Zr4FePd in P4/mcc
functional: r²SCAN
average volume per atom: 19.6 Å³/atom